DFT results

DFT (PBE) gives cubic La2O3 (space group Ia-3, #206) a heat of formation of -3.42 eV per atom. As measured, La2O3 (hexagonal, P-3m1) has a formation enthalpy of -428.6 kcal/mol, or -3.717 eV/atom (298 K).

PBE+SOC gives In4Ga2P3As3 (space group Cm, #8) (remark: doubtful: it includes the strain energy of another functional's geometry) a heat of formation of -0.25 eV per atom.

DFT (PBE) gives Y2NiSi3 (space group P6/mmm) a heat of formation of -0.86 eV per atom.

DFT (PBEsol) predicts that Cs3MnBr5 (space group I4/mcm, #140) has a heat of formation of -1.60 eV per atom.

DFT (PBE) gives MgSiN2 (space group R3m, #160) (remark: doubtful: it includes the strain energy of another functional's geometry) a heat of formation of -0.81 eV per atom.

DFT (PBEsol) gives TiSi3O8 (space group R3m, #160) a heat of formation of -2.90 eV per atom.

DFT (PBE) gives PtPdGeSi (space group P21/m, #11) a heat of formation of -0.56 eV per atom.

optB88-vdW gives WMoTe4 (space group P-6m2) a heat of formation of -0.08 eV per atom.

DFT (PBEsol) predicts that AgCu2Sn (space group F-43m, #216) has a heat of formation of 0.10 eV per atom.

WC predicts that Hf2Si2PI (space group P4mm) (remark: doubtful: it includes the strain energy of another functional's geometry) has a heat of formation of -0.71 eV per atom.

r²SCAN+rVV10 predicts that ordered Sn0.5Ge0.5S2 (space group P-3m1, #164) (remark: doubtful: it includes the strain energy of another functional's geometry) has a heat of formation of -0.44 eV per atom.

SevenNet-0 (machine-learned potential) predicts that InAlNSb (space group R3m, #160) has a heat of formation of -0.02 eV per atom.